{"compound": "Pt7Co", "space_group": "I4/mmm", "method": "PBEsol", "remark": "not the ground state", "transverse speed of sound in a polycrystal [km/s]": 2.060, "elastic Debye temperature [K]": 282.5}
{"compound": "CdGaAlSe3Te", "space_group": "P1", "method": "PBEsol", "transverse speed of sound in a polycrystal [km/s]": 1.936, "elastic Debye temperature [K]": 213.9}
{"compound": "Ti2TaMo5", "space_group": "P4/mmm", "method": "MACE-MPA-0 (machine-learned potential)", "transverse speed of sound in a polycrystal [km/s]": 2.506, "elastic Debye temperature [K]": 332.8}
{"compound": "ordered Ga0.25Al0.75P0.75As0.25", "space_group": "R3m", "method": "LDA", "transverse speed of sound in a polycrystal [km/s]": 3.894, "elastic Debye temperature [K]": 470.8}
{"compound": "ordered SrSe0.25Te0.75", "space_group": "Cmmm", "method": "r2SCAN", "transverse speed of sound in a polycrystal [km/s]": 2.263, "elastic Debye temperature [K]": 226.0}
{"compound": "Pd3P2O8", "space_group": "P-1", "method": "r2SCAN", "transverse speed of sound in a polycrystal [km/s]": 2.481, "elastic Debye temperature [K]": 343.9}
{"compound": "Mn2IrCo2CuAl2", "space_group": "I222", "method": "SevenNet-0 (machine-learned potential)", "transverse speed of sound in a polycrystal [km/s]": 1.982, "elastic Debye temperature [K]": 286.4}
{"compound": "ZrPdGe", "space_group": "P6_3mc", "method": "r2SCAN", "transverse speed of sound in a polycrystal [km/s]": 2.761, "elastic Debye temperature [K]": 352.1}
{"compound": "Mn2Co3Si", "space_group": "P6_3/mmc", "method": "r2SCAN", "transverse speed of sound in a polycrystal [km/s]": 3.442, "elastic Debye temperature [K]": 496.9}
{"compound": "Pt2NiGa", "space_group": "P4/mmm", "method": "PBEsol", "transverse speed of sound in a polycrystal [km/s]": 2.353, "elastic Debye temperature [K]": 329.8}
{"compound": "HfTaNbWSi2", "space_group": "Ama2", "method": "PET-MAD-S 1.6 (machine-learned potential)", "transverse speed of sound in a polycrystal [km/s]": 2.940, "elastic Debye temperature [K]": 385.1}
{"compound": "Ca3Cu7MgZn", "space_group": "R-3m", "system": "R-3m-type order, 100% pairs of dissimilar atoms", "method": "PET-OMat-S (machine-learned potential)", "transverse speed of sound in a polycrystal [km/s]": 2.159, "elastic Debye temperature [K]": 278.6}
{"compound": "Mn2Co2Pd2GaAl", "space_group": "P-4m2", "method": "PBEsol", "transverse speed of sound in a polycrystal [km/s]": 2.857, "elastic Debye temperature [K]": 407.4}
{"compound": "FeN", "space_group": "I4/mmm", "method": "PBEsol", "transverse speed of sound in a polycrystal [km/s]": 3.463, "elastic Debye temperature [K]": 577.2}
{"compound": "ordered Hf0.5Ti1.5Sn", "space_group": "P-3m1", "system": "P-3m1-type order, 43% pairs of dissimilar atoms", "method": "PET-MAD-S 1.6 (machine-learned potential)", "transverse speed of sound in a polycrystal [km/s]": 2.532, "elastic Debye temperature [K]": 315.7}
{"compound": "TaCo", "space_group": "Immm", "method": "PBEsol", "transverse speed of sound in a polycrystal [km/s]": 2.344, "elastic Debye temperature [K]": 325.9}
{"compound": "CuAgAl2S2Te2", "space_group": "C2", "system": "P1-type order, 50% pairs of dissimilar atoms", "method": "MACE-MPA-0 (machine-learned potential)", "transverse speed of sound in a polycrystal [km/s]": 1.897, "elastic Debye temperature [K]": 218.1}
{"compound": "RuNiCu3Al5", "space_group": "P4mm", "method": "PBEsol", "remark": "doubtful", "transverse speed of sound in a polycrystal [km/s]": 3.542, "elastic Debye temperature [K]": 503.1}
{"compound": "InGaAl5As7", "space_group": "R3m", "method": "r2SCAN", "transverse speed of sound in a polycrystal [km/s]": 3.154, "elastic Debye temperature [K]": 363.6}
{"compound": "ZrCr2AlC2", "space_group": "P63/mmc", "method": "r2SCAN", "transverse speed of sound in a polycrystal [km/s]": 4.336, "elastic Debye temperature [K]": 615.5}
{"compound": "Sr2RuZnO6", "space_group": "I4/m", "method": "r2SCAN", "transverse speed of sound in a polycrystal [km/s]": 2.740, "elastic Debye temperature [K]": 399.0}
{"compound": "Cd2Sn2HgTe5", "space_group": "P-1", "system": "P-1 order with 56% unlike pairs", "method": "PET-OMAD-S (machine-learned potential)", "transverse speed of sound in a polycrystal [km/s]": 1.584, "elastic Debye temperature [K]": 173.5}
{"compound": "CaCoPdGe2", "space_group": "I-4m2", "method": "r2SCAN", "transverse speed of sound in a polycrystal [km/s]": 2.680, "elastic Debye temperature [K]": 341.9}
{"compound": "MoNi4", "space_group": "R-3m", "method": "PBEsol", "transverse speed of sound in a polycrystal [km/s]": 2.789, "elastic Debye temperature [K]": 413.1}
{"compound": "Cu2ZnZrSe4", "space_group": "Aem2", "method": "PET-OMat-S (machine-learned potential)", "transverse speed of sound in a polycrystal [km/s]": 1.522, "elastic Debye temperature [K]": 178.3}
{"compound": "MnFe5Ga4", "space_group": "P4/mmm", "method": "PBEsol", "transverse speed of sound in a polycrystal [km/s]": 3.285, "elastic Debye temperature [K]": 485.4}
{"compound": "Cu2FeAlO4", "space_group": "P-31m", "method": "MACE-MPA-0 (machine-learned potential)", "transverse speed of sound in a polycrystal [km/s]": 3.310, "elastic Debye temperature [K]": 491.2}
{"compound": "GdSc2ZnN", "space_group": "P4/mmm", "method": "HISS", "transverse speed of sound in a polycrystal [km/s]": 3.628, "elastic Debye temperature [K]": 448.5}
{"compound": "ZrZnInAl", "space_group": "Pmmm", "method": "LDA", "transverse speed of sound in a polycrystal [km/s]": 3.225, "elastic Debye temperature [K]": 410.9}
{"compound": "MnGe", "space_group": "P6/mmm", "method": "r2SCAN", "transverse speed of sound in a polycrystal [km/s]": 3.501, "elastic Debye temperature [K]": 465.9}
{"compound": "La2Rh4FeP3", "space_group": "P-4m2", "method": "PBEsol", "transverse speed of sound in a polycrystal [km/s]": 2.937, "elastic Debye temperature [K]": 384.4}
{"compound": "Ga2PN", "space_group": "Pmc2_1", "method": "HSE06", "transverse speed of sound in a polycrystal [km/s]": 3.878, "elastic Debye temperature [K]": 515.2}